{"formula": "hexagonal AgCu₆Sn", "sg": "P6̄m2, hexagonal", "xc": "r²SCAN", "D(EF) with spin-orbit interaction [per eV per atom]": 0.28}
{"formula": "cubic TaTc", "sg": "Pm3̄m, cubic", "xc": "r²SCAN", "D(EF) with spin-orbit interaction [per eV per atom]": 0.21}
{"formula": "orthorhombic Au₆MgZn₅", "sg": "Cmmm, orthorhombic", "xc": "r²SCAN", "D(EF) with spin-orbit interaction [per eV per atom]": 0.23}
{"formula": "orthorhombic CaPdSb", "sg": "Pnma, orthorhombic", "xc": "r²SCAN", "D(EF) with spin-orbit interaction [per eV per atom]": 0.46}
{"formula": "tetragonal Ca₅Rh₂Sb", "sg": "I4/mcm, tetragonal", "xc": "r²SCAN", "D(EF) with spin-orbit interaction [per eV per atom]": 0.44}
{"formula": "AgAu8Ga2", "sg": "C2/m", "xc": "r²SCAN", "D(EF) with spin-orbit interaction [per eV per atom]": 0.23}
{"formula": "orthorhombic Al₂AuTi₃", "sg": "Cmmm, orthorhombic", "xc": "r²SCAN", "D(EF) with spin-orbit interaction [per eV per atom]": 0.52}
{"formula": "ScHfMn4", "sg": "F-43m", "xc": "r²SCAN", "D(EF) with spin-orbit interaction [per eV per atom]": 0.63, "E_coh with spin-orbit coupling [eV/atom]": 3.95}
{"formula": "tetragonal BiTaTi₂", "sg": "P4/mmm, tetragonal", "xc": "r²SCAN", "D(EF) with spin-orbit interaction [per eV per atom]": 0.75}
{"formula": "monoclinic FeHf₈Zn₂", "sg": "C2/m, monoclinic", "xc": "r²SCAN", "D(EF) with spin-orbit interaction [per eV per atom]": 0.59, "E_coh with spin-orbit coupling [eV/atom]": 5.13}
{"formula": "orthorhombic SnY₅", "sg": "Cmmm, orthorhombic", "xc": "r²SCAN", "D(EF) with spin-orbit interaction [per eV per atom]": 0.97}
{"formula": "CePtSn", "sg": "P-62m", "xc": "r²SCAN", "D(EF) with spin-orbit interaction [per eV per atom]": 0.39}
{"formula": "tetragonal Ac₄LaS₅", "sg": "I4/m, tetragonal", "xc": "r²SCAN+rVV10", "D(EF) with spin-orbit interaction [per eV per atom]": 0.54}
{"formula": "tetragonal AuMgZn₂", "sg": "I4̄m2, tetragonal", "xc": "r²SCAN", "D(EF) with spin-orbit interaction [per eV per atom]": 0.22}
{"formula": "rhombohedral Cu₂Pt₇Sr₃", "sg": "R3̄m, rhombohedral", "xc": "r²SCAN", "D(EF) with spin-orbit interaction [per eV per atom]": 0.50}
{"formula": "rhombohedral C₅Ta₄W", "sg": "R3̄m, rhombohedral", "xc": "r²SCAN", "D(EF) with spin-orbit interaction [per eV per atom]": 0.36, "E_coh with spin-orbit coupling [eV/atom]": 8.05}